First-principles data

Calculations on Ga2Al4N5As [Cm] with HSE yield a formation energy per atom of -0.9 eV per atom.
Calculations on rhombohedral Ba2AgO2Cl [R-3m] with r²SCAN (remark: doubtful: it includes the strain energy of another functional's geometry) yield a formation energy per atom of -2.3 eV per atom.
Calculations on tetragonal CsRbSe [P42/mmc] with mBEEF yield a formation energy per atom of -1.2 eV per atom.
Calculations on trigonal La2PdAl6 [P-3m1] with HSE (remark: doubtful: it includes the strain energy of another functional's geometry) yield a formation energy per atom of -0.6 eV per atom.
Calculations on tetragonal AlO (aluminum monoxide) [I4/mmm] with BEEF-vdW yield a formation energy per atom of -2.4 eV per atom.
With SevenNet-l3i5 (machine-learned potential), we obtain for monoclinic Ba4Sb3AsO14 [C2/m] a formation energy per atom of -2.0 eV per atom.
Calculations on tetragonal Sr5Ga [P4/mmm] with AM05 yield a formation energy per atom of -0.1 eV per atom.
Calculations on orthorhombic BaCdSnO4 [Pmc21] with r²SCAN yield a formation energy per atom of -2.0 eV per atom.
With r²SCAN, we obtain for rhombohedral Ba2AgCu2 [R-3m] a formation energy per atom of 0.0 eV per atom.
Calculations on trigonal ScHf3C2S2 [P3m1] with optB86b-vdW yield a formation energy per atom of -1.5 eV per atom.
Calculations on orthorhombic Ag2In [Pmmn] with AM05+SOC (remark: doubtful: it includes the strain energy of another functional's geometry) yield a formation energy per atom of 0.0 eV per atom.
Calculations on tetragonal ordered TiGe0.5Si1.5 [P4/mmm] with GGA-PBEsol yield a formation energy per atom of -0.4 eV per atom.
With SevenNet-l3i5+D3(BJ) (machine-learned potential), we obtain for monoclinic RbScZnBr4Cl2 [C2] a formation energy per atom of -1.7 eV per atom.
Calculations on rhombohedral CdZn3STe3 [R3m] with LDA yield a formation energy per atom of -0.5 eV per atom.
Calculations on trigonal LaAl2B2 [P-3m1] with GGA-PBEsol yield a formation energy per atom of -0.1 eV per atom.
Calculations on tetragonal MgCdZn2Te4 [P-42m] with r²SCAN yield a formation energy per atom of -0.7 eV per atom.